DFT results

C2/m β-Ga2O3 with 4.17% Hf-for-Ga substitution (1.6×10²¹ dopants per cm³), periodic supercell, dopant charge state q = 0, site next to 6 O, undoped r2SCAN cell parameters, site point group m, SOC not included by LAK on r²SCAN geometries (remark: the same calculation in HSE06 missed its lab check) -> shift of the absorption onset to higher energy on filling the rigid bands of the undoped host with as many electrons 1.350 eV, Drude effective mass of the dopant-free host with as many conduction electrons, modelled with rigid bands 0.483 m0, bare plasma frequency ω_p of the pristine host under rigid-band n-type doping to the same carrier density 2.13 eV
low-density a-InGaZnO4 model with ρ = 4.75 g·cm⁻³, 24 Ga atoms, defect-free, melt-quenched sample 5 by HSE06 on r²SCAN geometries (remark: such values missed their lab check; a learned potential made the glass) -> absolute gallium-71 quadrupolar coupling C_Q averaged over all gallium atoms 17.4 MHz, average magnitude of C_Q(⁷¹Ga) for the 20 Ga atoms bonded to 4 O 18.3 MHz, average magnitude of C_Q(⁷¹Ga) for the 4 Ga atoms bonded to 5 O 12.8 MHz